First-principles data

r2SCAN gives Pd2CuAs [Fm-3m] an average DOS within approximately ±0.2 eV of the Fermi level of 0.378 states/eV per atom, a ⟨v<sub>F</sub>⟩ of 7.039 10⁵ m/s, a directionally averaged bare plasma frequency of 6.010 eV and a directionally averaged resistivity–mean free path product of 9.982 10⁻¹⁶ Ω m².
PBEsol+SOC predicts that HfFe<sub>4</sub>Pd [F-43m] has a net magnetization of 1.41 μB per atom.
PBEsol gives LaSeO<sub>3</sub>Cl [P2<sub>1</sub>/m] a polycrystalline transverse sound velocity of 1.864 km/s and a Debye temperature from elastic wave velocities of 219.2 K.
r²SCAN+D3(BJ) predicts that Sn<sub>3</sub>S<sub>2</sub>Se<sub>4</sub> [P-3m1] (biaxially strained by +3% in the (0001) plane) (remark: without LO-TO splitting) has a highest optical phonon frequency at Γ of 306 1/cm.
HSE06 predicts that Al<sub>5</sub>Sb<sub>3</sub>O<sub>3</sub> [Pmm2] has an average DOS within approximately ±0.4 eV of the Fermi level of 0.066 states/eV per atom.
PBE0 gives InGa3SbAs3 [Pm] a calculated band gap of 1.25 eV.
r2SCAN gives VIrSi [F-43m] a lowest zone-centre optic mode frequency (negative when imaginary) of 257.4 1/cm, a lattice thermal conductivity (κ<sub>xx</sub> + κ<sub>yy</sub> + κ<sub>zz</sub>)/3 at 300 K of 44.34 W/mK and a κ<sub>l</sub>,avg (300 K, no isotope scattering) of 44.97 W/mK.
HSE06 gives tetragonal RbK2ReO4 [I-4, no. 82] ((001) plane strained biaxially by -0.8%) a calculated band gap of 3.40 eV.